1. trigonal TiSnS2Se2 (P-3m1), Nb atom occupying a Ti lattice site, 1 in 4: r²SCAN+D3(BJ) substitution energy 1.05 eV
2. Hf3Zr2N4 (C2/m): HSE density of states within about 0.4 eV of the Fermi level 0.314 states/eV per atom
3. Al3N2P (Cm), Ge substituting for Al (site 5 of 6), 1 in 36: r²SCAN+D3(BJ)-ATM+SOC (remark: doubtful) substitution energy 3.12 eV
4. trigonal TiTaGe (P31m), Zr atom occupying a Ti lattice site, 1 in 9: AM05 density of states within about 0.4 eV of the Fermi level 0.765 states/eV per atom
5. tetragonal Pd6Pt2ZnCd3 (I4mm): r²SCAN volume 15.8 Å³ per atom
6. cubic YScIrZn(110) (F-43m), 9.5 Å film: GGA-PBEsol density of states within about 0.2 eV of the Fermi level 0.806 states/eV per atom
7. Cu8Al3 (C2/m), (100) surface, 11.9 Å film: r²SCAN theoretical band gap 0.00 eV
8. rhombohedral SrIrRh2Ga4 (R-3m), neutral missing Sr atom, 32-atom cell: r²SCAN density of states within about 0.4 eV of the Fermi level 0.339 states/eV per atom
9. trigonal Nb2Mo6C3N5 (P3m1), W atom occupying a Mo lattice site (site 2 of 6), 5.56% W: r²SCAN lattice constant a 2.900 Å, lattice constant c 22.91 Å, mean distance from the doped site to its 6 nearest neighbours 2.205 Å, change in volume per atom 0.015 %
10. monoclinic silver antimony sulfide (AgSbS2) (P2/c), (001) face, 16.2 Å film: HSE mean distance to the nearest neighbour 2.481 Å, distance between the film's outermost nuclei 13.88 Å, shortest distance between two atoms 2.374 Å
11. orthorhombic Pd5Zn2Si(100) (Pbam), 5.4 Å film: HSE theoretical band gap 0.00 eV
12. rhombohedral palladium monotelluride (PdTe) (R3m), (11-20) face, 16.6 Å film: r²SCAN work function 4.92 eV
13. HfZrIr2W2 (Imm2): r²SCAN density of states within about 0.4 eV of the Fermi level 0.797 states/eV per atom, shear modulus (Hill average) 97.68 GPa, Young's modulus (Hill average) 259.0 GPa, Poisson's ratio (Hill average) 0.326, longitudinal speed of sound in a polycrystal 4.826 km/s, transverse speed of sound in a polycrystal 2.454 km/s
14. hexagonal ScZrIn(10-10) (P6_3/mmc), 8.6 Å film: HSE theoretical band gap 0.00 eV
15. orthorhombic CaNiAl(010) (Pbcm), 11.2 Å film: SevenNet-l3i5 (machine-learned potential) surface energy 1.18 J/m²
16. titanium diselenide (TiSe2), two-dimensional crystal: r²SCAN lattice constant a 3.555 Å, height between the outermost atoms 3.046 Å
17. monoclinic Sc5Ti3As8 (Cm): BEEF-vdW density of states within about 0.4 eV of the Fermi level 0.475 states/eV per atom
18. monoclinic Ga7P3As3Sb (Cm): HSE theoretical widest gap near the Fermi level 0.590 eV, theoretical gap between filled and empty levels 0.590 eV
19. monoclinic HfPt2Se3Te3 (Cm), P atom occupying a Te lattice site (site 3 of 3), 1 in 12: r²SCAN+D3(BJ) theoretical gap between filled and empty levels 0.000 eV
20. tetragonal SrPtAgGa2(100) (P4/nmm), 8.8 Å film: GGA-PBEsol (remark: doubtful) density of states within about 0.2 eV of the Fermi level 0.587 states/eV per atom
21. TaPd2 (Immm): HSE theoretical band gap 0.00 eV
22. rhombohedral KIrSe2 (R-3m): PET-OMAD-S (machine-learned potential) volume 22.2 Å³ per atom
23. tetragonal Ba2CuWO6 (I4/mmm), neutral O interstitial, 30-atom cell, from the pure elements: r²SCAN formation energy 2.16 eV
24. FeSi-type PdAl: HISS density of states within about 0.4 eV of the Fermi level 0.225 states/eV per atom
25. In2Si2O7 (C2/m), B substituting for Si, 1 in 8: GGA-PBEsol substitution energy 3.99 eV
26. BaCa2Au2 (Cmc21), La substituting for Ba, 1 in 6: GGA-PBEsol density of states within about 0.4 eV of the Fermi level 0.741 states/eV per atom
27. rhombohedral NaSr3RuO6 (R-3c), neutral missing Na atom, 44-atom cell: r²SCAN (remark: not the ground state) mean outward shift of the defect site's first shell of neighbours 0.048 Å, largest shift of a host atom 0.076 Å
28. hexagonal copper diselenide (CuSe2) (P6_3/mmc), (0001) face, 9.7 Å film: HSE theoretical band gap 0.00 eV; vs observed: bulk CuSe2 (phase not stated): band gap 0 eV (a metal, no gap)
29. orthorhombic Ti2Co7 (Fmmm): EAM (force field) volume 12.6 Å³ per atom
30. tetragonal zirconium monosulfide (ZrS) (P4/nmm): GGA-PBEsol density of states within about 0.4 eV of the Fermi level 0.592 states/eV per atom
31. monoclinic NbW3Mo6(010) (P2_1/m), 6.7 Å film: GGA-PBEsol surface energy 3.31 J/m²
32. rhombohedral Mg2BiN (R-3m), neutral Bi interstitial, 28-atom cell, from the pure elements: r²SCAN formation energy 5.71 eV